Computed values

Calculations on Ba2CdAsBi (Cmc2_1) with DFT-PBEsol yield a K0 of 35 GPa.
With DFT-PBEsol, we obtain for SnSi2Ge3 (C222_1) a K0 of 71 GPa.
With DFT-PBEsol, we obtain for Y2ScAlN4 (I-4) a K0 of 140 GPa.
Calculations on Fe3Co4 (I4/mmm) with DFT-PBEsol yield a K0 of 224 GPa.
Calculations on Ga2SeS (Cm) with HSE06+D3(BJ) yield a K0 of 39 GPa.
Calculations on Sc3Hf2N4 (C2/m) with PET-OMAD-S (machine-learned potential) yield a K0 of 181 GPa.
With SevenNet-0 (machine-learned potential), we obtain for Mg3CdPt6Si2 (R3m) a K0 of 142 GPa.
With DFT-PBEsol, we obtain for SrRuRhP2 (I-4m2) a K0 of 96 GPa.
With DFT-HSE06, we obtain for Pt7ZnCu (P312) a K0 of 242 GPa.
Calculations on BaNbP2O8 (P-3m1) with SevenNet-0 (machine-learned potential) yield a K0 of 64 GPa.
Calculations on TaW7 (P-4m2) with EAM (force field) yield a K0 of 259 GPa.
With HSE06+D3(BJ), we obtain for AlGa5Te6 (Cm) (remark: doubtful: the k-mesh, or the interpolation on it, may be too coarse) a K0 of 33 GPa.
Calculations on Ru4Pd4SbAs3 (P-43m) with PET-OMAD-S (machine-learned potential) yield a K0 of 182 GPa.
With DFT-PBEsol, we obtain for CdIn2SnAs2P2 (Fmm2) a K0 of 60 GPa.
Calculations on Sc2HfZr3Zn6 (I4mm) with PET-MAD-S 1.6 (machine-learned potential) yield a K0 of 94 GPa.
With DFT-PBEsol, we obtain for PtNiGa (C2/m) a K0 of 210 GPa.
With PET-OMat-S (machine-learned potential), we obtain for LaYNiCu (F-43m) a K0 of 67 GPa.
With MACE-MPA-0 (machine-learned potential), we obtain for Fe5PtPd2Ni2 (P4mm) a K0 of 177 GPa.
Calculations on Ta3NbP8 (P1) with MACE-MPA-0 (machine-learned potential) yield a K0 of 154 GPa.
With PET-OMat-S (machine-learned potential), we obtain for W4Mo4Cr (Fmmm) a K0 of 264 GPa.
With DFT-PBEsol, we obtain for VWMoRu (F-43m) a K0 of 287 GPa.
With DFT-PBEsol, we obtain for BaMg (Pmma) a K0 of 18 GPa.
With DFT-r2SCAN, we obtain for rock-salt gallium arsenide (Fm-3m) a K0 of 84 GPa. Measurements on GaAs (F-43m) find a bulk modulus of 74.8 GPa (single crystal, 300 K, from single-crystal elastic constants).
Calculations on SrGeN2 (I-42d) with DFT-PBEsol yield a K0 of 117 GPa.
With DFT-PBEsol, we obtain for SrAsH (P21/m) a K0 of 37 GPa.
With DFT-r2SCAN, we obtain for TlHgInBr5Cl (P1) a K0 of 14 GPa.
Calculations on Hf5TiCuTe2 (Amm2) with PET-OMAD-S (machine-learned potential) yield a K0 of 122 GPa.
With DFT-HSE06, we obtain for Ba2RhAgN (P4/mmm) a K0 of 58 GPa.
Calculations on Mn2ZnAl (P4/mmm) with DFT-PBEsol yield a K0 of 134 GPa.
Calculations on Mn2Fe5Co (I4mm) with MEAM (force field) yield a K0 of 171 GPa.
With PET-OMat-S (machine-learned potential), we obtain for PbSi2Ge3 (C222_1) a K0 of 56 GPa.
Calculations on MgAg2SiSe4 (I-42m) with optB88-vdW yield a K0 of 53 GPa.